First-principles data

Formula, Symmetry, Case, Theory, Remark, Electron affinity (EA) [eV]
HfS₂Se₄Sn₂, C2/m, "2D form, 2-layer slab", HSE06+D3, -, 5.37
AgAsO₃(110) surface, C2/m, 8.2 Å thick film, PBEsol, -, 4.63
Ag₂BaTe₂(010) surface, Pnma, 9.2 Å thick film, LDA, -, 3.45
rhombohedral N₃Na(10-10) surface, -, 10.5 Å thick film, LDA, -, 2.20
BrClHTl(010) surface, Cm, 10.0 Å thick film, HSE06, -, 2.13
Br₂CsFSn(010) surface, P2₁/m, 10.9 Å thick film, PBEsol, -, 2.62
CSY₂(11-20) surface, P6₃/mmc, 7.3 Å thick film, PBEsol, -, 2.37
AuCaP(11-20) surface, P6₃/mmc, 8.5 Å thick film, AM05, -, 2.78
GeMg₂O₄(010) surface, Pbam, 9.0 Å thick film, LDA, -, 3.33
FSe₂SrY(100) surface, P4/nmm, 8.1 Å thick film, HSE03, -, 3.51
O₄Pt₃(111) surface, Pm-3n, 4.8 Å thick film, HSE06, doubtful, 5.59
Cd₃SSe₂(10-10) surface, P6₃mc, 3.7 Å thick film, PBEsol, -, 3.84
MgMnO₆Sc₂(11-20) surface, R-3, 7.9 Å thick film, HSE06, -, 4.03
BiSbSeTe2, R3m, "sheet, 1 layer", HSE06, doubtful, 4.71
AgAsLi₂S₄(100) surface, I-42m, 8.3 Å thick film, PBEsol, -, 4.87
GeSbTe, Pnna, "2D form, 2-layer slab", HSE06+D3(BJ), -, 3.78
Ti3Pt2NiGe3, Imm2, "(010) surface, 12.3 Å film", PBEsol, -, 4.27
CrPS₃Te, -, "zinc substitutional on chromium in a sheet, 1 out of 6", HISS, -, 6.38
As₃B₅PSb(11-20) surface, R3m, 3.4 Å thick film, r2SCAN, -, 4.11
AuLiS₂(100) surface, C2/m, 13.4 Å thick film, BLYP, -, 5.16
Ba₂Bi₂Mg(110) surface, Cmc2₁, 14.4 Å thick film, PBEsol, -, 2.29
ordered AlTe₀.₅Se₀.₅, -, 2D form, r2SCAN, -, 3.20
S₄SnTi(001) surface, P2₁/c, 9.1 Å thick film, PBEsol, -, 5.10
In₂Se₃Zr, P2₁/m, "2D form, 1-layer", r2SCAN+rVV10, -, 4.07